Relaxed structures from a DFT study of interstitial O near the interface of Al2O3 on As-terminated In0.5Ga0.5As(001)

They can include metastable forms and reference structures, such as a clean host or a free molecule. Learned potentials proposed many of the starting structures, and made any amorphous part.

A periodic cell (Al58As56Ga24H4In24O82, charge -2), relaxed in r2SCAN:
248
Lattice="11.849 0 0 0 11.7451 0 -0.5169 -0.4714 31.2563" pbc="T T T"
As 7.97 2.097 0.178
As 4.155 4.732 0.214
As 0.886 0.7 0.251
As 8.1 7.788 0.275
As 10.621 4.833 0.383
H 5.249 5.766 0.433
As 0.64 6.508 0.353
As 9.615 9.731 0.627
As 3.444 9.342 0.67
In 11.786 2.764 1.552
In 5.735 2.942 1.634
In 5.777 8.734 1.576
Ga 2.623 11.46 1.63
Ga 8.526 0.025 1.714
Ga 2.569 5.749 1.83
In 11.728 8.569 1.816
Ga 9.021 5.933 1.862
As 4.117 1.307 2.994
As 10.078 1.387 3.108
As 7.387 4.405 3.102
As 4.166 7.172 3.17
As 7.263 10.189 3.204
As 1.42 4.128 3.269
As 1.372 10.101 3.309
As 10.148 7.309 3.494
Ga 2.852 2.726 4.645
Ga 8.688 2.823 4.574
In 5.655 11.664 4.633
In 5.707 5.701 4.673
Ga 2.807 8.619 4.67
In 11.576 11.604 4.658
In 11.716 5.644 4.752
Ga 8.656 8.75 4.758
As 1.436 1.275 6.102
As 7.331 1.345 6.082
As 10.036 4.215 6.147
As 7.294 7.205 6.144
As 4.138 10.129 6.131
As 4.181 4.175 6.156
As 1.463 7.157 6.165
As 10.047 10.161 6.207
Ga 8.68 -0.112 7.603
In 11.69 2.751 7.581
Ga 2.808 5.666 7.594
Ga 8.683 5.728 7.593
In 11.679 8.63 7.616
In 5.729 8.674 7.637
Ga 2.772 11.559 7.61
In 5.774 2.747 7.651
As 4.162 1.257 9.092
As 10.085 1.297 9.059
As 1.433 4.223 9.057
As 7.349 4.26 9.094
As 4.154 7.132 9.058
As 10.062 7.164 9.079
As 1.431 10.091 9.094
As 7.351 10.145 9.079
Ga 2.796 2.749 10.526
Ga 8.744 2.777 10.515
In 11.653 5.659 10.537
Ga 2.79 8.565 10.536
In 5.722 5.697 10.587
Ga 8.711 8.667 10.553
In -0.17 11.575 10.552
In 5.778 11.57 10.608
As 1.415 1.333 11.998
As 7.397 1.359 12.017
As 10.121 4.143 12.029
As 4.153 4.17 12.044
As 1.4 7.105 12
As 7.339 7.177 12.008
As 4.212 9.986 11.974
As 10.099 10.118 12.03
Ga 2.831 11.52 13.295
Ga 8.714 5.647 13.384
Ga 8.797 -0.066 13.494
Ga 2.697 5.575 13.486
In -0.163 8.6 13.492
In -0.144 2.73 13.63
In 5.809 2.77 13.573
In 5.781 8.593 13.606
As 4.187 1.141 14.799
As 1.448 10.194 14.786
As 4.048 7.021 14.903
As 10.017 7.069 14.851
As 7.455 10.219 14.889
As 7.414 4.316 15.022
As 10.161 1.27 15.174
As 1.435 4.153 15.165
Ga 2.891 8.8 16.211
Ga 8.83 8.711 16.296
In 5.725 -0.231 16.432
Ga 2.765 2.292 16.451
Ga 8.744 2.852 16.548
In 5.679 5.685 16.493
In 11.565 5.716 16.489
In -0.02 11.447 16.649
As 0.803 7.916 17.456
As 6.635 7.929 17.504
As 4.545 3.533 17.621
As 4.659 9.526 17.79
H 8.444 0.289 17.872
As 2.123 0.439 17.933
As 7.36 1.349 17.907
As 10.675 9.385 17.898
As 10.027 4.511 18.273
H 1.14 7.637 18.906
Al 3.055 4.06 19.367
Al 4.727 1.984 19.703
O 1.44 4.702 19.747
O 9.674 11.428 19.731
O 0.07 2.026 19.802
O 4.789 0.3 19.879
Al -0.113 3.772 19.938
O 6.908 5.924 19.856
Al 6.937 7.852 19.929
Al 8.671 5.716 19.973
O 3.066 2.465 20.14
O 6.959 9.634 20.154
Al 10.67 0.9 20.421
Al 1.605 1.204 20.378
O 3.868 5.308 20.392
O 8.769 7.502 20.439
Al 7.577 1.792 20.547
O 9.289 2.267 20.49
Al 8.374 10.655 20.495
O 6.057 2.774 20.641
Al 5.715 10.87 20.669
O 0.582 -0.279 20.907
Al 5.483 5.789 20.882
O 7.217 0.133 21.079
Al 2.175 5.839 21.068
O 5.471 7.563 21.134
O 2.602 7.555 21.414
O 8.852 4.858 21.541
O 11.298 3.74 21.711
O 0.458 6.243 21.774
Al 9.726 8.258 21.792
O 11.455 8.738 21.82
O 9.12 9.94 21.941
Al 9.474 3.199 22.032
Al 4.105 8.372 22.008
O 4.681 10.135 21.981
O 1.545 1.844 22.094
O 10.528 0.926 22.25
Al 0.478 10.317 22.21
Al 6.008 3.262 22.415
O 6.265 5.085 22.365
Al 1.028 7.798 22.421
O 7.742 2.462 22.466
O 2.263 4.766 22.452
O 4.342 2.748 22.706
Al 7.972 5.71 22.83
Al 2.602 3.099 22.874
Al 0.424 4.833 22.887
O 9.022 7.157 23.03
O 1.836 9.458 22.955
Al 9.754 11.226 23.004
Al -0.062 2.074 23.063
Al 4.751 11.049 23.586
O 10.121 2.933 23.738
O 4.014 7.779 23.72
O 11.265 10.651 23.694
O 5.884 0.774 23.761
O 0.923 3.383 23.852
O 8.441 0.006 24.008
Al 7.462 1.532 24.006
O 3.524 0.551 24.188
O 1.124 7.444 24.189
O 6.228 3.178 24.332
O 8.348 4.804 24.321
O 6.057 9.995 24.319
Al 4.614 2.003 24.426
O 11.332 5.374 24.427
O 6.919 6.752 24.529
O 0.439 1.202 24.574
Al 2.47 8.688 24.563
O 3.127 3.195 24.802
Al 5.197 7.144 24.849
Al 8.636 7.525 24.766
O 8.869 9.212 24.767
Al 9.974 4.294 24.885
O 3.702 10.004 24.851
Al 7.668 10.384 24.885
Al 6.629 4.827 25.02
Al -0.073 -0.3 25.179
O 4.892 5.439 25.255
Al 1.463 2.441 25.382
Al 0.602 6.305 25.463
Al 2.974 -0.259 25.704
O 7.929 1.706 25.788
Al 3.438 4.604 25.847
O 1.323 10.657 25.872
O 2.231 5.829 26.029
Al 5.265 9.869 25.958
O 9.546 6.863 26.07
O 4.951 1.981 26.268
O 5.22 8.118 26.34
O 2.192 8.391 26.344
O 10.515 0.262 26.364
O 2.407 1.254 26.456
O 9.811 3.545 26.478
O 7.016 10.302 26.543
Al 9.538 1.77 26.571
Al 6.567 2.463 26.645
O 0.77 3.458 26.557
O 6.783 4.239 26.685
O 4.362 11.081 26.913
O 0.185 6.763 27.213
O 11.104 9.34 27.251
Al 1.108 9.547 27.34
Al 10.26 7.763 27.387
O 3.502 3.852 27.491
Al 2.143 6.982 27.534
Al 3.541 2.041 27.556
Al 10.704 10.988 27.862
Al 5.167 7.663 28.069
Al 7.733 10.054 28.129
Al 1.047 3.597 28.224
O 8.507 8.476 28.211
O 6.931 2.099 28.327
Al 9.669 3.776 28.31
Al 6.732 4.917 28.298
O 3.827 6.534 28.257
O 9.416 1.974 28.368
O 6.577 6.665 28.447
O 0.531 11.156 28.369
O 9.081 11.178 28.529
O 1.789 8.489 28.694
Al 4.783 11.229 28.653
O 1.903 2.149 28.839
O 11.292 4.215 28.783
O 8.416 4.956 28.78
O 1.713 5.279 28.76
O 4.515 1.345 28.907
O 10.219 6.861 28.95
O 4.714 9.18 28.852
Al 3.606 4.889 28.983
Al -0.084 5.933 29.044
O 6.605 11.18 28.974
Al 8.017 0.852 29.096
Al 8.379 6.891 29.132
O 5.439 4.141 29.207
O 3.03 11.075 29.291
Al 1.591 0.456 29.406
Al 5.734 2.396 29.627
Al 3.066 9.313 29.63
H 9.473 9.488 30.441

A periodic cell (Al58As56Ga24H4In24O82, charge -2), relaxed in r2SCAN:
248
Lattice="11.849 0 0 0 11.7451 0 -0.5169 -0.4714 31.2563" pbc="T T T"
As 0.881 0.705 0.24
As 7.976 2.084 0.173
As 4.167 4.729 0.206
As 0.659 6.517 0.341
As 8.104 7.792 0.264
As 10.634 4.851 0.376
H 5.262 5.766 0.4
As 9.62 9.737 0.615
As 3.438 9.349 0.676
In 11.791 2.779 1.541
In 5.743 2.955 1.637
In 5.779 8.743 1.569
Ga 2.625 11.476 1.62
Ga 8.532 0.031 1.711
Ga 2.583 5.761 1.82
In 11.741 8.585 1.798
Ga 9.03 5.952 1.853
As 4.116 1.326 2.983
As 10.081 1.406 3.095
As 7.397 4.427 3.089
As 4.171 7.189 3.162
As 7.26 10.208 3.191
As 1.423 4.148 3.256
As 1.374 10.124 3.298
As 10.156 7.334 3.478
In 5.657 -0.054 4.623
Ga 2.856 2.755 4.635
Ga 8.696 2.851 4.562
In 11.583 11.635 4.649
In 5.718 5.726 4.662
In 11.722 5.67 4.739
Ga 2.812 8.648 4.659
Ga 8.663 8.779 4.742
As 1.434 1.315 6.089
As 7.328 1.383 6.063
As 4.179 4.214 6.139
As 10.036 4.251 6.134
As 1.462 7.194 6.149
As 7.294 7.245 6.127
As 4.134 10.167 6.121
As 10.043 10.199 6.189
Ga 8.678 -0.067 7.585
In 5.775 2.794 7.634
In 11.692 2.794 7.573
Ga 2.809 5.711 7.578
Ga 8.682 5.773 7.576
In 5.732 8.718 7.624
In 11.678 8.675 7.597
Ga 2.77 11.608 7.599
As 10.076 1.348 9.041
As 1.429 4.28 9.041
As 4.148 7.184 9.04
As 4.153 1.322 9.075
As 7.342 4.314 9.075
As 10.053 7.22 9.057
As 1.419 10.148 9.072
As 7.346 10.202 9.062
In 11.666 -0.116 10.537
Ga 2.794 2.82 10.519
Ga 8.738 2.836 10.498
In 11.645 5.72 10.513
Ga 2.78 8.628 10.509
Ga 8.708 8.729 10.537
In 5.775 -0.102 10.583
In 5.717 5.755 10.572
As 4.197 10.065 11.931
As 1.397 1.402 11.97
As 7.387 1.429 12
As 10.109 4.215 12.004
As 4.143 4.252 12.043
As 1.377 7.184 11.969
As 7.334 7.244 11.984
As 10.09 10.178 12.024
Ga 2.813 -0.156 13.261
Ga 8.707 5.718 13.369
Ga 8.784 0.005 13.479
Ga 2.678 5.683 13.467
In -0.17 8.666 13.495
In -0.151 2.813 13.603
In 5.818 2.857 13.566
In 5.778 8.687 13.554
As 4.149 1.238 14.745
As 1.438 10.28 14.775
As 9.997 7.143 14.853
As 4.011 7.19 14.852
As 7.432 10.293 14.874
As 7.377 4.449 15.009
As 10.152 1.352 15.145
As 1.422 4.25 15.125
Ga 2.864 8.908 16.246
Ga 8.802 8.79 16.3
In 5.632 -0.177 16.357
Ga 2.815 2.459 16.435
Ga 8.73 2.961 16.479
In 5.538 5.798 16.451
In 11.562 5.785 16.475
In -0.009 -0.195 16.632
As 4.643 3.63 17.549
As 0.783 7.993 17.459
As 6.613 7.982 17.509
H 8.406 0.352 17.707
As 7.306 1.401 17.753
As 4.677 9.625 17.839
As 2.136 0.572 17.883
As 10.666 9.482 17.881
As 10.064 4.515 18.261
H 1.119 7.723 18.91
Al 3.115 4.008 19.277
O 9.59 -0.274 19.674
O 1.477 4.667 19.699
O 0.007 1.974 19.804
O 6.941 5.868 19.823
Al -0.069 3.747 19.92
Al 6.944 7.796 19.921
Al 8.702 5.678 19.973
Al 7.47 1.732 20.207
O 2.977 2.489 20.158
O 6.944 9.57 20.199
Al 10.462 1.031 20.338
O 4.532 0.286 20.423
Al 1.556 1.115 20.354
O 3.899 5.218 20.393
O 8.783 7.463 20.438
O 9.144 2.303 20.466
Al 8.34 10.629 20.46
O 6.081 2.749 20.721
Al 5.649 10.775 20.682
Al 4.485 1.922 20.792
Al 5.516 5.706 20.841
O 7.159 0.13 20.94
O 0.792 11.327 20.913
Al 2.203 5.759 21.035
O 5.485 7.471 21.116
O 2.622 7.469 21.412
O 8.867 4.838 21.557
O 11.297 3.683 21.695
O 0.466 6.175 21.744
Al 9.742 8.226 21.78
O 11.477 8.677 21.834
O 9.143 9.922 21.885
Al 4.129 8.254 22.019
O 4.73 9.969 22.038
O 1.537 1.799 22.085
Al 9.425 3.162 22.052
O 10.523 0.908 22.157
Al 0.553 10.24 22.204
O 2.278 4.718 22.446
O 6.291 5.063 22.364
Al 1.046 7.715 22.417
O 4.346 2.6 22.515
Al 6.144 3.256 22.486
O 7.798 2.48 22.637
Al 7.985 5.691 22.84
Al 2.569 3.057 22.875
Al 0.419 4.79 22.872
Al 9.803 11.196 22.933
Al -0.067 2.043 23.027
O 9.032 7.135 23.035
O 1.868 9.357 22.981
Al 4.772 10.955 23.579
O 10.16 2.885 23.733
O 4.03 7.694 23.74
O 11.298 10.63 23.651
O 5.913 0.73 23.753
O 0.939 3.342 23.846
O 8.498 -0.087 23.991
Al 7.521 1.403 24.006
O 3.559 0.484 24.169
O 1.146 7.347 24.182
O 6.08 3.201 24.328
O 8.341 4.754 24.326
O 6.099 9.954 24.34
O 11.329 5.318 24.416
Al 4.643 1.924 24.451
O 6.938 6.712 24.547
O 0.43 1.164 24.551
Al 2.499 8.6 24.557
O 3.188 3.143 24.72
Al 8.665 7.462 24.781
O 8.919 9.142 24.812
Al 9.975 4.239 24.879
Al 5.222 7.113 24.879
O 3.729 9.939 24.858
Al 7.719 10.31 24.902
Al 6.623 4.797 25.039
Al -0.065 -0.345 25.159
O 4.905 5.424 25.306
Al 1.464 2.385 25.358
Al 0.61 6.227 25.461
Al 2.99 -0.321 25.691
O 7.93 1.66 25.769
Al 3.456 4.548 25.829
O 1.331 10.619 25.865
O 2.244 5.765 26.025
Al 5.297 9.837 25.973
O 9.564 6.781 26.081
O 4.966 1.907 26.276
O 2.199 8.338 26.335
O 10.521 0.209 26.351
O 2.431 1.217 26.41
O 5.251 8.091 26.361
O 0.806 3.423 26.532
O 9.824 3.488 26.472
Al 9.546 1.717 26.567
O 7.049 10.277 26.554
Al 6.576 2.402 26.658
O 6.802 4.175 26.687
O 4.373 11.038 26.917
O 0.201 6.704 27.21
O 11.116 9.285 27.243
Al 1.119 9.497 27.329
Al 10.275 7.706 27.383
O 3.518 3.792 27.468
Al 2.154 6.93 27.525
Al 3.54 1.981 27.56
Al 10.714 10.934 27.853
Al 5.177 7.618 28.084
Al 7.751 10.006 28.142
Al 1.063 3.551 28.205
O 8.52 8.425 28.204
O 6.943 2.036 28.329
Al 9.681 3.727 28.304
Al 6.744 4.867 28.297
O 3.838 6.487 28.25
O 9.425 1.925 28.361
O 0.538 11.107 28.36
O 6.587 6.614 28.451
O 9.098 11.132 28.533
O 1.799 8.441 28.684
Al 4.793 11.179 28.663
O 1.92 2.092 28.803
O 11.309 4.161 28.769
O 8.427 4.905 28.777
O 1.73 5.221 28.751
O 4.524 1.295 28.91
O 10.231 6.809 28.946
O 4.717 9.135 28.864
Al 3.62 4.837 28.967
Al -0.071 5.882 29.044
O 6.617 11.125 28.988
Al 8.032 0.802 29.109
Al 8.393 6.845 29.133
O 5.446 4.086 29.193
O 3.031 11.032 29.28
Al 1.592 0.409 29.401
Al 5.746 2.345 29.63
Al 3.063 9.273 29.63
H 9.474 9.498 30.429

A periodic cell (Al58As56Ga24H4In24O82, charge -2), relaxed in r2SCAN:
248
Lattice="11.849 0 0 0 11.7451 0 -0.5169 -0.4714 31.2563" pbc="T T T"
As 4.164 4.742 0.235
As 0.86 0.615 0.289
As 7.992 2.083 0.264
As 8.12 7.72 0.257
As 10.608 4.759 0.41
H 5.271 5.744 0.514
As 0.617 6.435 0.505
As 3.45 9.282 0.649
As 9.603 9.681 0.66
In 11.777 2.685 1.58
In 5.779 8.675 1.569
Ga 2.615 11.382 1.641
In 5.7 2.899 1.674
Ga 8.518 -0.023 1.755
Ga 2.592 5.68 1.914
Ga 8.983 5.883 1.863
In 11.676 8.54 1.899
As 4.084 1.247 3.009
As 10.062 1.333 3.149
As 7.358 4.359 3.127
As 4.159 7.141 3.21
As 7.24 10.131 3.218
As 1.398 4.058 3.302
As 1.368 10.048 3.343
As 10.102 7.228 3.528
Ga 8.653 2.77 4.599
In 5.624 11.602 4.648
Ga 2.821 2.656 4.68
In 5.676 5.644 4.708
Ga 2.781 8.564 4.712
In 11.555 11.541 4.691
In 11.686 5.576 4.783
Ga 8.616 8.686 4.783
As 1.398 1.217 6.132
As 7.289 1.292 6.096
As 4.138 4.122 6.181
As 9.993 4.159 6.172
As 1.422 7.103 6.189
As 7.251 7.155 6.172
As 4.101 10.083 6.158
As 10.006 10.102 6.224
In 11.638 2.687 7.603
Ga 2.757 5.613 7.622
Ga 8.636 5.675 7.615
In 11.629 8.57 7.642
Ga 2.726 11.504 7.64
Ga 8.631 11.577 7.619
In 5.727 2.686 7.673
In 5.678 8.618 7.663
As 4.105 1.208 9.113
As 10.03 1.24 9.077
As 1.367 4.172 9.069
As 7.295 4.21 9.108
As 4.097 7.086 9.082
As 10.002 7.114 9.099
As 1.376 10.039 9.113
As 7.292 10.099 9.093
Ga 2.729 2.706 10.537
Ga 8.687 2.727 10.529
In 5.663 5.643 10.604
In 11.578 5.594 10.556
Ga 2.727 8.519 10.563
Ga 8.64 8.618 10.568
In 5.707 11.509 10.628
In 11.614 11.512 10.574
As 1.343 1.291 12.001
As 7.322 1.315 12.011
As 4.071 4.134 12.048
As 1.329 7.044 11.999
As 7.268 7.133 12.023
As 4.136 9.946 12.01
As 10.025 10.059 12.043
As 10.031 4.105 12.059
Ga 2.747 11.494 13.325
Ga 8.62 5.613 13.434
Ga 8.706 -0.116 13.48
Ga 2.623 5.541 13.508
In 11.58 8.493 13.491
In -0.203 2.7 13.632
In 5.735 2.736 13.554
In 5.694 8.519 13.63
As 1.338 10.112 14.742
As 4.104 1.151 14.806
As 3.958 6.974 14.949
As 9.98 6.96 14.914
As 7.376 10.159 14.879
As 7.21 4.339 15.036
As 10.042 1.263 15.131
As 1.379 4.105 15.175
Ga 2.771 8.759 16.223
Ga 8.732 8.622 16.275
In 5.58 11.424 16.371
Ga 2.782 2.376 16.519
Ga 8.572 2.859 16.451
In -0.183 11.381 16.541
In 11.571 5.593 16.624
In 5.424 5.574 16.672
As 0.7 7.875 17.501
As 6.516 7.888 17.48
H 8.4 0.23 17.691
As 2.05 0.315 17.671
As 7.271 1.241 17.761
As 4.561 9.493 17.807
As 4.398 3.499 17.945
As 10.568 9.35 17.875
As 9.761 4.435 18.17
O 1.079 4.372 18.948
H 1.055 7.656 18.956
Al -0.301 3.612 19.638
Al 2.64 4.012 19.619
O 9.653 -0.279 19.707
O -0.073 1.85 19.82
O 6.894 5.979 19.806
Al 1.521 0.97 19.912
Al 8.628 5.735 19.942
Al 6.954 7.905 19.875
O 4.786 0.436 20.122
O 6.972 9.686 20.129
Al 7.45 1.713 20.176
O 2.745 2.247 20.211
Al 4.504 2.081 20.434
O 8.819 7.523 20.369
Al 10.385 1.028 20.497
O 9.098 2.291 20.531
O 3.894 5.357 20.475
Al 8.396 10.667 20.512
O 6.174 2.84 20.647
Al 5.754 10.928 20.698
Al 5.521 5.851 20.875
O 7.261 0.179 21.082
O 1.116 -0.095 21.242
O 5.569 7.628 21.151
O 11.069 3.801 21.435
O 1.92 4.244 21.379
O 2.779 7.691 21.537
O 8.76 5.001 21.572
Al 2.591 5.927 21.595
Al 9.913 8.267 21.627
O -0.216 8.85 21.792
O 0.77 6.284 21.909
O 9.202 9.888 21.878
Al 9.309 3.344 21.982
Al 4.278 8.465 22.072
O 4.803 10.193 22.051
O 10.545 0.794 22.285
O 4.352 2.759 22.263
Al 0.668 10.429 22.339
Al 6.113 3.366 22.394
O 6.282 5.184 22.379
Al 0.338 4.686 22.496
Al 1.177 7.915 22.47
O 7.767 2.648 22.691
Al 2.822 3.517 22.768
Al 7.964 5.956 22.888
O 9.386 7.191 22.953
O 1.972 9.538 23.085
Al -0.348 1.995 23.229
O 3.141 5.277 23.209
Al 9.759 10.914 23.212
O 1.091 3.131 23.335
Al 4.803 11.088 23.635
O 10.123 3.038 23.668
O 5.892 0.826 23.84
O 4.2 7.909 23.784
O 11.411 10.683 23.788
O 8.489 0.084 24.008
Al 7.492 1.537 24.015
O 7.198 7.227 24.131
O 3.534 0.608 24.181
O -0.361 5.232 24.245
O 1.27 7.508 24.204
O 5.993 3.257 24.279
O 8.323 4.93 24.373
O 6.156 10.057 24.389
O 9.093 9.511 24.524
Al 4.632 2.004 24.574
O 3.249 3.272 24.649
Al 8.901 7.784 24.565
Al 2.622 8.72 24.627
O 0.388 1.301 24.667
Al 5.564 7.413 24.766
Al 10.012 4.383 24.858
Al 3.574 5.084 24.899
O 3.82 10.091 24.919
Al 7.743 10.502 24.948
Al 6.68 4.675 25.067
O 5.227 5.696 25.154
Al -0.01 -0.255 25.29
Al 1.613 2.503 25.289
Al 0.782 6.191 25.271
Al 3.044 -0.211 25.748
O 7.897 1.753 25.808
O 2.434 5.853 25.922
O 9.594 7.03 25.937
O 1.409 10.733 25.944
Al 5.366 9.961 26.043
O 0.853 3.612 26.342
O 10.494 0.25 26.399
O 2.474 1.347 26.386
O 4.937 2.038 26.376
O 9.869 3.551 26.425
O 5.452 8.207 26.354
O 2.374 8.467 26.396
Al 9.533 1.782 26.594
O 7.16 10.387 26.596
O 6.813 4.164 26.727
Al 6.56 2.403 26.797
O 0.312 6.808 26.865
O 4.444 11.175 26.966
Al 10.608 7.621 27.214
O 11.151 9.326 27.18
Al 1.171 9.551 27.353
Al 2.174 6.959 27.489
Al 3.46 2.043 27.696
O 3.203 3.773 27.815
Al 10.686 10.92 27.887
Al 1.281 3.688 28.035
Al 5.25 7.67 28.055
O 3.9 6.56 28.238
Al 7.74 10.09 28.248
Al 9.79 3.792 28.289
Al 6.8 4.903 28.326
O 9.414 2.02 28.364
O 6.643 6.637 28.425
O 8.433 8.531 28.375
O 0.499 11.091 28.398
O 6.932 2.079 28.453
O 9.107 11.208 28.616
O -0.411 4.168 28.728
O 8.517 4.971 28.729
O 1.673 5.517 28.726
O 1.763 8.46 28.694
Al 4.78 11.241 28.733
O 1.757 2.025 28.757
O 10.375 6.835 28.818
O 4.732 9.185 28.838
O 4.49 1.346 29.014
Al 3.666 4.954 29.009
O 6.6 11.204 29.05
Al 8.473 6.911 29.071
Al 8.058 0.875 29.199
O 5.473 4.154 29.21
Al -0.04 5.819 29.319
O 3 11.039 29.278
Al 1.525 0.403 29.431
Al 3.068 9.267 29.603
Al 5.704 2.416 29.724
H 9.509 9.438 30.488

A periodic cell (Al58As56Ga24H4In24O82, charge -1, net moment 1 μB), relaxed in r2SCAN:
248
Lattice="11.849 0 0 0 11.7451 0 -0.5169 -0.4714 31.2563" pbc="T T T"
As 0.866 0.697 0.241
As 7.974 2.073 0.19
As 4.163 4.726 0.218
As 0.651 6.514 0.348
As 8.093 7.786 0.268
As 10.623 4.851 0.383
H 5.259 5.762 0.414
As 9.608 9.73 0.62
As 3.429 9.346 0.682
In 11.779 2.775 1.538
In 5.731 2.949 1.645
In 5.769 8.739 1.569
Ga 2.612 11.474 1.621
Ga 8.522 0.023 1.718
Ga 2.572 5.759 1.823
In 11.73 8.584 1.8
Ga 9.018 5.951 1.858
As 4.099 1.325 2.986
As 10.07 1.405 3.096
As 7.385 4.424 3.092
As 4.157 7.189 3.163
As 7.244 10.204 3.194
As 1.407 4.146 3.254
As 1.361 10.123 3.3
As 10.143 7.335 3.481
In 5.64 -0.057 4.619
Ga 2.838 2.757 4.631
Ga 8.682 2.849 4.559
In 11.568 11.635 4.643
In 5.701 5.724 4.658
In 11.707 5.668 4.733
Ga 2.797 8.647 4.656
Ga 8.646 8.78 4.738
As 1.411 1.321 6.084
As 7.31 1.383 6.06
As 4.157 4.219 6.137
As 10.017 4.254 6.132
As 1.443 7.194 6.146
As 7.275 7.247 6.121
As 4.115 10.169 6.12
As 10.023 10.205 6.185
Ga 8.657 -0.064 7.578
In 5.753 2.796 7.618
In 11.672 2.799 7.566
Ga 2.789 5.716 7.573
Ga 8.661 5.778 7.562
In 5.714 8.719 7.615
In 11.657 8.678 7.579
Ga 2.746 11.615 7.581
As 10.053 1.354 9.038
As 1.406 4.287 9.041
As 4.126 7.192 9.039
As 10.029 7.23 9.044
As 4.123 1.331 9.059
As 7.316 4.321 9.06
As 1.394 10.158 9.057
As 7.325 10.204 9.06
In 11.642 -0.114 10.521
Ga 2.772 2.825 10.504
Ga 8.707 2.846 10.473
In 11.619 5.737 10.494
Ga 2.756 8.649 10.485
Ga 8.688 8.73 10.524
In 5.736 -0.098 10.554
In 5.695 5.756 10.557
As 1.344 7.221 11.948
As 4.167 10.078 11.927
As 1.377 1.402 11.96
As 7.338 1.442 11.969
As 10.071 4.234 11.979
As 4.12 4.255 12.037
As 7.308 7.249 11.974
As 10.068 10.183 12.021
Ga 2.792 -0.141 13.256
Ga 8.721 0.009 13.42
Ga 2.659 5.726 13.408
Ga 8.677 5.727 13.355
In -0.191 2.822 13.546
In -0.194 8.679 13.503
In 5.752 8.696 13.531
In 5.796 2.863 13.56
As 4.133 1.232 14.762
As 3.998 7.188 14.834
As 1.452 10.278 14.798
As 9.968 7.147 14.851
As 7.399 10.302 14.855
As 1.35 4.329 15.034
As 7.35 4.46 15.008
As 10.059 1.39 15.059
Ga 2.778 2.659 16.255
Ga 8.77 8.799 16.274
Ga 2.867 8.867 16.251
In 5.64 -0.183 16.378
In 5.515 5.804 16.445
In -0.199 -0.207 16.474
Ga 8.686 2.968 16.479
In 11.517 5.802 16.494
As 4.604 3.629 17.521
As 0.759 8.003 17.464
As 6.602 7.978 17.514
H 8.414 0.365 17.721
As 1.814 0.9 17.697
As 7.302 1.402 17.78
As 10.637 9.499 17.859
As 4.69 9.585 17.854
As 10.063 4.488 18.279
H 1.069 7.75 18.924
Al 3.106 3.967 19.286
O 9.599 -0.271 19.686
O 1.481 4.628 19.717
O 0.047 1.937 19.831
O 6.943 5.865 19.82
Al -0.068 3.729 19.94
Al 6.946 7.79 19.934
Al 8.702 5.674 19.994
O 2.955 2.398 20.118
Al 7.472 1.732 20.247
O 6.953 9.564 20.207
O 4.534 0.258 20.406
Al 10.448 1.043 20.354
O 3.903 5.163 20.403
O 8.791 7.46 20.437
Al 1.575 1.123 20.483
O 9.154 2.311 20.482
Al 8.35 10.624 20.474
O 6.061 2.737 20.718
Al 5.66 10.762 20.705
Al 4.479 1.889 20.803
Al 5.516 5.693 20.841
O 0.936 11.285 20.925
O 7.165 0.122 20.955
Al 2.208 5.734 21.046
O 5.479 7.459 21.11
O 2.631 7.441 21.411
O 8.855 4.848 21.581
O 11.296 3.668 21.708
O 0.467 6.158 21.744
Al 9.762 8.215 21.784
O -0.349 8.673 21.831
O 9.165 9.911 21.886
Al 4.127 8.242 22.029
O 1.544 1.807 22.149
Al 9.414 3.184 22.071
O 4.738 9.957 22.051
O 10.568 0.871 22.157
Al 0.596 10.223 22.221
O 6.282 5.052 22.361
Al 1.058 7.694 22.424
O 4.329 2.589 22.507
Al 6.126 3.25 22.488
O 2.276 4.707 22.464
O 7.786 2.468 22.619
Al 2.574 3.065 22.94
Al 0.418 4.786 22.892
Al 7.964 5.705 22.875
O 9.055 7.128 23.038
O 1.899 9.322 22.989
Al 9.826 11.171 22.95
Al -0.081 2.044 23.071
Al 4.778 10.935 23.599
O 10.149 2.87 23.739
O 4.043 7.671 23.745
O 11.333 10.617 23.657
O 5.915 0.718 23.75
O 0.934 3.345 23.883
O 8.511 -0.085 23.985
Al 7.522 1.4 24.007
O 3.565 0.465 24.183
O 1.155 7.319 24.186
O 6.077 3.182 24.323
O 8.337 4.725 24.334
O 11.319 5.31 24.428
O 6.114 9.946 24.352
Al 4.651 1.9 24.475
O 6.957 6.701 24.506
O 0.418 1.16 24.583
Al 2.515 8.57 24.573
O 3.198 3.131 24.74
Al 8.686 7.475 24.778
O 8.941 9.156 24.791
Al 9.971 4.226 24.898
Al 5.244 7.097 24.877
O 3.742 9.916 24.871
Al 7.733 10.315 24.91
Al 6.629 4.761 25.055
Al -0.056 -0.363 25.18
O 4.925 5.411 25.317
Al 1.462 2.37 25.394
Al 0.615 6.209 25.476
Al 3.001 -0.342 25.711
O 7.932 1.645 25.774
Al 3.472 4.539 25.852
O 1.343 10.602 25.877
O 2.251 5.747 26.032
Al 5.316 9.82 25.987
O 9.563 6.782 26.081
O 4.975 1.889 26.289
O 2.204 8.316 26.344
O 10.519 0.185 26.363
O 2.44 1.201 26.424
O 5.279 8.07 26.362
O 9.83 3.467 26.484
Al 9.548 1.696 26.584
O 0.809 3.413 26.56
O 7.069 10.265 26.562
Al 6.584 2.372 26.686
O 6.806 4.145 26.701
O 4.389 11.022 26.926
O 0.203 6.685 27.218
O 11.121 9.269 27.251
Al 1.124 9.477 27.341
Al 10.273 7.694 27.395
O 3.531 3.777 27.484
Al 2.158 6.908 27.54
Al 3.542 1.966 27.583
Al 10.72 10.915 27.87
Al 5.186 7.599 28.088
Al 1.069 3.538 28.232
O 8.526 8.408 28.209
Al 7.759 9.99 28.157
Al 9.689 3.708 28.323
Al 6.75 4.845 28.311
O 3.847 6.468 28.252
O 9.432 1.906 28.375
O 6.953 2.013 28.351
O 0.546 11.089 28.368
O 6.595 6.593 28.455
O 9.105 11.114 28.553
O 1.804 8.42 28.692
Al 4.8 11.161 28.675
O 1.932 2.076 28.816
O 11.314 4.146 28.79
O 8.433 4.886 28.785
O 1.737 5.21 28.763
O 4.533 1.277 28.924
O 4.721 9.116 28.866
Al 3.63 4.823 28.983
O 10.231 6.792 28.952
O 6.623 11.104 29.001
Al 8.041 0.781 29.134
Al -0.069 5.87 29.056
Al 8.395 6.828 29.144
O 5.454 4.067 29.209
O 3.036 11.015 29.282
Al 1.596 0.391 29.413
Al 5.751 2.327 29.65
Al 3.068 9.255 29.635
H 9.461 9.494 30.434
